Simulation summary

optB88-vdW//r2SCAN+rVV10 gives a full inhibitor layer of (dimethylamino)trimethylsilane (bound by SiMe3(NMe2) + H* → SiC3H9* + C2H7N) on disordered RuO2 on Ru(0001) with an OH density of 3.8 nm⁻² (ruthenium native-oxide model) (1.57 nm² cell, 2.5 molecules per nm²) (remark: r2SCAN+rVV10 missed its lab check on layers' densities and losses; its electronic state is in doubt; one patch of a glass that a learned potential made) a reaction energy per molecule, averaged over the layer of -0.99 eV and an energy change on re-adsorption of the most loosely bound inhibitor molecule of -0.65 eV.
LAK ΔSCF on r2SCAN geometries predicts that an In atom (with a share of the trapped electrons; neighbours O at 2.11, 2.15, 2.20 and 2.24 Å; nearest metal Ga at 2.88 Å; 1.74 Å from the defect) at an O vacancy (charge 0; the missing O was bonded to 2 In and 1 Ga; nearest metals Ga at 1.4 Å, In at 1.7 Å, In at 2.3 Å, Ga at 3.3 Å and Zn at 3.8 Å) in low-density non-crystalline InGaZnO4 (mass density 4.75 g/cm³) (remark: not checked against measurements; a learned potential made the glass) has a ΔEB(In 3d) with respect to the pristine-film In average of -0.33 eV.
r²SCAN gives the antiphase domain boundary on (111) in Cu3Au (space group #221) (with a shift of 1/2[1-10]) (remark: rough) a normal displacement across the fault (positive for expansion) of 0.03 angstrom.
rev-vdW-DF2 on r2SCAN+rVV10 geometries gives one Ar atom in P-doped silica glass (PSG, atomic P/Si = 1/8, Si32P4O74 supercell) (at one cell's bottleneck, in a ring of 11 Si, 1 P and 12 O atoms, centred 2.11 Å from the nearest atom of the undisturbed glass, closest contact Ar to O 2.59 Å) (remark: not checked against measurements; the glass is a bond-switching model) an ETS − E_gas for permeation (TS: highest point of the easiest path through the glass, gas: free-gas reference state) of 1.15 eV and a diffusion energy barrier ΔE_diff (top of the easiest pathway through the glass, with the lowest-energy site as zero) of 1.41 eV.
transition-state theory with Eckart tunneling on PW6B95-D3(BJ)//ωB97X-D3(BJ) predicts that the gas-phase reaction Hf(MeCp)2(CH3)2 + HOSiH2OSiH2OH → Hf(OSiH2OSiH2OH)(MeCp)2(CH3) + CH4 (second reactant: a molecular model of a pair of neighbouring silanols; surface modeled: silica) (remark: not checked against measurements; a proton relay through the neighboring OH wasn't searched, and can be far lower; overstated, as the saddle lies below the reactants) has a log10 of the bimolecular rate constant in cm³/(molecule·s) at 100 °C (high-pressure limit) of -16.4, a log10 of the bimolecular rate constant in cm³/(molecule·s) at 200 °C (high-pressure limit) of -16.7, a log10 of the bimolecular rate constant in cm³/(molecule·s) at 300 °C (high-pressure limit) of -16.9 and a log10 of the bimolecular rate constant in cm³/(molecule·s) at 400 °C (high-pressure limit) of -17.1.
CCSD(T)//PBE0-D3(BJ) gives the gas-phase reaction HfCl3(OPh) → HfCl3 + OPh (remark: not checked against measurements) a DH_298 (bond dissociation enthalpy) of 449.0 kJ mol⁻¹.
HSE06-D3(BJ)//r2SCAN+rVV10 gives the reaction Ga* + 3 F* + 2 CH3SH(g) → Ga vacancy + GaF(SCH3)2(g) + 2 HF(g) at a top Ga atom (originally bonded to 3 F and 2 O) on fluorinated β-Ga2O3(010), with 11.6 F per nm² (1.37 nm² cell) (remark: r2SCAN+rVV10 missed its lab check on which materials etch; the surface is metastable, as it has a lower form) a ΔE_rxn per atom removed (overall reaction) of 3.81 eV.
harmonic transition-state theory on RPBE//rev-vdW-DF2 gives HCOOH* → HCO* + OH* on CH2CHCH2/Rh(111) (CH2CHCH2 precoverage = 3.0 nm⁻²) (1.01 nm² cell) a base-10 logarithm of the per-site reverse rate constant in s⁻¹ at 300 °C and unit coverages of 10.0.
r2SCAN+rVV10 gives an O atom (bonded to C; O-C 1.14 Å; one of 2 alike) of intact adsorbed W(CO)6 on clean MgO(100) surface (coverage 0.71 per nm²) a height above the topmost non-hydrogen atom of the adsorbate-free surface of 4.4 angstrom.
B2GP-PLYP-D3(BJ)//ωB97X-D3(BJ) predicts that the gas-phase ion-pair formation e⁻ + GaMe(OH)2 → GaMe(OH)⁺ + OH⁻ + e⁻ (remark: not checked against measurements) has a reaction threshold energy from thermochemistry at 0 K of 9.43 eV.
transition-state theory with Eckart tunneling on PW6B95-D3(BJ)//ωB97X-D3(BJ) gives the gas-phase conversion of TaI5 to TaClI4 via protonolysis by HCl with release of HI (remark: the same calculation in ωB97M-V missed its lab check on rates) a log10 of the bimolecular rate constant in cm³/(molecule·s) at 100 °C (high-pressure limit) of -15.1, a log10 of the bimolecular rate constant in cm³/(molecule·s) at 200 °C (high-pressure limit) of -14.7, a log10 of the bimolecular rate constant in cm³/(molecule·s) at 300 °C (high-pressure limit) of -14.4 and a log10 of the bimolecular rate constant in cm³/(molecule·s) at 400 °C (high-pressure limit) of -14.1.
DFT-LDA gives o-ZrO2 (Pca2₁, polar) (stress-free, uniform polarization reversal through the tetragonal structure) (remark: the same calculation in r2SCAN+rVV10 missed its lab check; real films switch at far lower fields) an Ec,int from the path's maximum slope, forward direction of 11.1 MV/cm and an Ec (intrinsic, max. path slope, backward) of 11.1 MV/cm.
HSE06 on r2SCAN+rVV10 geometries predicts that substitutional Al on the Hf site with a paired O vacancy at the 180° domain boundary on the (100) plane in polar Pca2₁ Hf0.5Zr0.5O2 (with the tetragonal pattern reversed and the polar layers in register, cations ordered in planes that alternate along c, charge +1, defect at (0, 0, 0) and (0.25, -0.25, 0.25) of the non-polar parent's cell, 3-fold O site, one defect per 51 Å² of wall) (remark: not checked against measurements; the defect changes its form as the wall passes; uncorrected for its images' field, which can attract the wall) has an abs(ΔE) between the two domains of 0.012 eV.
HSE predicts that interstitial Pd in beta-Si3N4 (remark: a lower state may be missing; less sure for a partly filled d or f shell; the host's gap may be too narrow; this method missed its lab check) has an E(2+/1+) - E_VBM of 0.35 eV, an E_CBM - E(2+/1+) of 5.42 eV, an E(1+/0) - E_VBM of 1.75 eV, an E_CBM - E(1+/0) of 4.02 eV, an E(0/2−) - E_VBM of 5.10 eV and an E_CBM - E(0/2−) of 0.67 eV.
r2SCAN+rVV10 predicts that an isolated slab with 6 metal-atom layers built from bulk P21/c HfO2 in the (001) orientation (with 1 H2O taken up on each face per 26 Å² cell) (remark: not checked against measurements) has a layer-averaged bond length for cation layer 1 (layer 1 outermost, both faces averaged) of 2.109 angstrom, a layer-averaged bond length for cation layer 2 (layer 1 outermost, both faces averaged) of 2.123 angstrom and a layer-averaged bond length for cation layer 3 (layer 1 outermost, both faces averaged) of 2.125 angstrom.
B2GP-PLYP-D3(BJ)//ωB97X-D3(BJ) gives gaseous Co(SiCl3)(CO)3 (name: tricarbonyl(trichlorosilyl)cobalt) a triplet energy relative to the singlet (without ZPE) of 1.71 eV.
transition-state theory on rev-vdW-DF2//r2SCAN+rVV10 gives the reaction [C2H3O2]* + Ru(EtCp)2 → EtCp* + [C2H3O2]Ru(EtCp)* (Ru(EtCp)2 = bis(ethylcyclopentadienyl)ruthenium) at a full inhibitor layer of acetic acid (bound by AcOH → C2H3O2* + ½ H2; 6.7 per nm²) on clean Cu(111) (1.48 nm² cell, gas at 10 Pa) (remark: not checked against measurements; a surface atom is drawn up, over an unknown barrier; from a constrained structure, not a true saddle; with estimated vibrations) an Arrhenius activation energy of the surface reaction starting from the adsorbed state at 250 °C of 4.36 eV, a lg(k/s⁻¹) for the reaction starting from the adsorbed state, 250 °C of -28.2 and a log10 of the reaction probability per surface collision at 250 °C of -43.7.
ωB97M-V//r2SCAN+rVV10 predicts that the reaction Si* + F* + H2(g) → SiH* + HF(g) at a top Si atom (originally bonded to 3 O and 1 F) on α-cristobalite SiO2(101) with 4.9 F per nm² (1.63 nm² cell) (remark: not checked against measurements) has a ΔE_rxn for the ligand-uptake step of 1.36 eV.
r2SCAN+rVV10 gives a shorted KNbO3 FeCAP (P4mm phase, (001) orientation) with NbO2-terminated SrNbO3(001) on both sides (17 cation planes thick, ending in KO, cubic perovskite SrNbO3 strained to fit the film, abrupt single-domain model, polarity named as it started, planes counted from the interface that the polarization points away from) (remark: not checked against measurements; the film lost most of its polarization as it relaxed) a polar cation–anion off-centring along the film normal in cation layer 13 of -0.07 angstrom, a polar cation–anion off-centring along the film normal in cation layer 14 of -0.14 angstrom, a polar cation–anion off-centring along the film normal in cation layer 15 of -0.11 angstrom, a polar cation–anion off-centring along the film normal in cation layer 16 of -0.18 angstrom and a polar cation–anion off-centring along the film normal in cation layer 17 of -0.19 angstrom.
ωB97M-V//ωB97X-D3(BJ) gives the gas-phase dissociation GeH2(NH2)2⁺ → GeH2(NH2) + NH2⁺ (remark: not checked against measurements) a 0 K dissociation energy of 5.97 eV.
ωB97X-D3(BJ) predicts that gaseous CH2(SiH3)2 (name: 1,3-disilapropane) has a d(Si-H) of 1.485 angstrom, a d(C-Si) of 1.869 angstrom and a d(C-H) of 1.095 angstrom.
HISS gives a-In2O3 with interstitial H (mean over sites) (remark: a learned potential made the glass; not checked against measurements) a lowest single-hop barrier for proton transfer to another O, charge +1 of 0.66 eV.
r2SCAN + T-matrix and Boltzmann transport predicts that interstitial H in α-GaN (charge +1, no free-carrier scattering, 1e20 defects/cm³, averaged over directions) (remark: this method missed its lab check on dopants that give free carriers; the defect's scattering is probably a little low; rough, as an atom is too loosely held to be harmonic) has a phonon thermal conductivity at 200 K of 143 W m-1 K-1, a phonon thermal conductivity at 400 K of 80.8 W m-1 K-1 and a phonon thermal conductivity at 600 K of 59.4 W m-1 K-1.
PBE0-D3(BJ)//ωB97X-D3(BJ) gives the gas-phase dissociative electron attachment e⁻ + Sn(tBu)(NMe2)3 → Sn(tBu)(NMe2)2 + NMe2⁻ (remark: not checked against measurements) a reaction threshold energy from thermochemistry at 0 K of 1.89 eV.